DFT results

Q: What does GGA-PBE give for ZrCuSi2(1 0 0) (P4/nmm, No. 129) (7.4 Å thick)?
A: The density of electronic states g(E) within roughly 0.2 eV on either side of the Fermi level is 0.543 states/eV per atom.